crystal & symmetry & case & functional & result \\
\hline
Co2Mn3 & No. 15 & - & r2SCAN & mean atomic volume 10 Å3/atom \\
FeMo3Nb4 & No. 47 & W_{Mo} (14-fold site), substitution level 1/12 & PBEsol & DOS within ~0.4 eV of E_F 0.702 states/eV per atom; spin polarization P close to the Fermi level 7.11 %; maximum local spin moment 0.529 Bohr magnetons \\